Crystal; System; Functional; Remark; Result
hydroxylated m-HfO2(-111) slab with 2.3 singly coordinated and 2.3 bridge-bonded OH groups per nm² of surface; "surface O atom (bonded to 2 H and Hf; donating 2 H bonds to I; 0.1 Å above the adsorbate-free surface's top heavy atom) beside reacted SiI4 (split into I3Si (on Hf and O) and I (on Hf)), coverage 0.76 per nm²"; HSE06 ΔSCF on r²SCAN+rVV10 geometries; "its lab check passed, but had no case like this; other products may be lower"; "core-level O 1s binding energy (from the vacuum level of the adsorbate-free surface, calibrated to one measured line) 538.44 eV; core-level O 1s binding-energy shift (relative to the substrate's own line) 3.24 eV"
hydroxylated wurtzite ZnO(0001), with 5.6 bridging OH per nm²; "surface O atom (bonded to H and 2 Zn; accepting an H bond from O; 0.2 Å above the adsorbate-free surface's top heavy atom; one of 2 alike) beside reacted AlCl3 (split into AlCl2 (on O and Zn) and Cl (on Zn)), coverage 0.92 per nm²"; HSE06 ΔSCF on r²SCAN+rVV10 geometries; "its lab check passed, but had no case like this; the slab has an unscreened polarization field; the slab's own field lowers the top's lines by roughly 0.2 eV against the substrate's; other products may be lower"; "core-level O 1s binding energy (from the vacuum level of the adsorbate-free surface, calibrated to one measured line) 534.27 eV; core-level O 1s binding-energy shift (relative to the substrate's own line) 1.15 eV"
amorphous SiO2 with 2.1 OSiMe3 and 2.1 OH per nm²; "O atom (in C4H13HfO4; bonded to C and Hf; one of 3 alike) of reacted Hf(OMe)4 (turned into C4H13HfO4 (with H from the slab, on O)), coverage 0.69 per nm²"; r²SCAN ΔSCF on r²SCAN+rVV10 geometries; "its lab check passed, but had no case like this; one small patch, and a learned potential made the glass; the surface is metastable, as it has a lower form; other products may be lower"; "core-level O 1s binding energy (from the vacuum level of the adsorbate-free surface, calibrated to one measured line) 535.70 eV; core-level O 1s binding-energy shift (relative to the substrate's own line) -1.88 eV; initial-state part of the O 1s shift (relative to the substrate's own line) -1.39 eV; final-state (screening) part of the O 1s shift (relative to the substrate's own line) -0.49 eV"
a-InGaZnO4 functionalized with OH at 6.9 groups/nm²; "surface O atom (bonded to 2 Zn, and to Zr of the adsorbate; 0.3 Å below the adsorbate-free surface's top heavy atom) beside the adsorbed product of the step O-H* + O-ZrCl3* → (O)2ZrCl2* + HCl (earlier: ZrCl4 binds at O-H and loses Cl as HCl), coverage 0.86 per nm²"; HSE06 ΔSCF on r²SCAN+rVV10 geometries; "its lab check passed, but had no case like this; one small patch, and a learned potential made the glass; the surface is metastable, as it has a lower form; the product may have lower forms"; "core-level O 1s binding energy (from the vacuum level of the adsorbate-free surface, calibrated to one measured line) 534.67 eV; core-level O 1s binding-energy shift (relative to the substrate's own line) 0.13 eV"